DFT results

According to r2SCAN+rVV10 shifted to the HSE06 gap, C15H14F2N2O (P21212) has a refractive index in the long-wavelength limit of 1.70, an optical dielectric constant of 2.89, a n at 589 nm of 1.73, a long-wavelength Δn of 0.044, a birefringence Δn at 589 nm of 0.050 and an Abbe no. of 29.

At the r2SCAN+rVV10 shifted to the HSE06 gap level, KCa2PuBr8 (P2/m) shows a refractive index in the long-wavelength limit of 1.71, an optical dielectric constant of 2.91, a n at 589 nm of 1.73, a long-wavelength Δn of 0.026, a birefringence Δn at 589 nm of 0.028 and an Abbe no. of 43.

According to r2SCAN shifted to the HSE06 gap, 6H-rubidium magnesium trifluoride has a refractive index in the long-wavelength limit of 1.44, an optical dielectric constant of 2.07, a n at 589 nm of 1.44, a long-wavelength Δn of 0.001, a birefringence Δn at 589 nm of 0.001 and an Abbe no. of 120.

At the r2SCAN shifted to the HSE06 gap level, NaLiNb$_{2}$O$_{4}$ (P$\bar{3}$m1, no. 164) shows a refractive index in the long-wavelength limit of 2.74, an optical dielectric constant of 7.50, a n at 589 nm of 3.09, a long-wavelength Δn of 0.945, a birefringence Δn at 589 nm of 1.362 and a photon energy hν at the 1 per micron onset of direct absorption of 2.41 eV.

At the r2SCAN shifted to the HSE06 gap level, MgSn$_{2}$F$_{6}$ (P2$_{1}$/c, no. 14) shows a refractive index in the long-wavelength limit of 1.59, an optical dielectric constant of 2.54, a n at 589 nm of 1.62, a long-wavelength Δn of 0.020, a birefringence Δn at 589 nm of 0.024 and an Abbe no. of 27.

According to r2SCAN+U shifted to the HSE06 gap, K$_{3}$FeF$_{6}$ (Fm$\bar{3}$m, no. 225) has a refractive index in the long-wavelength limit of 1.42, an optical dielectric constant of 2.03, a n at 589 nm of 1.43, an Abbe no. of 64, a photon energy hν at the 1 per micron onset of direct absorption of 6.50 eV and a calculated excess of the optical onset over the energy gap of 1.08 eV. When K3FeF6 (phase not stated) is measured, the refractive index is 1.416 (at 589 nm).

According to r2SCAN+rVV10 shifted to the HSE06 gap, C14H8S4 (Cc) has a refractive index in the long-wavelength limit of 2.02, an optical dielectric constant of 4.09, a n at 589 nm of 2.14, a long-wavelength Δn of 0.644, a birefringence Δn at 589 nm of 0.797 and an Abbe no. of 9.4.

At the r2SCAN+rVV10 shifted to the HSE06 gap level, MgHgBr$_{4}$ (R$\bar{3}$m, no. 166) shows a refractive index in the long-wavelength limit of 2.03, an optical dielectric constant of 4.12, a n at 589 nm of 2.10, a long-wavelength Δn of 0.017, a birefringence Δn at 589 nm of 0.019 and an Abbe no. of 19.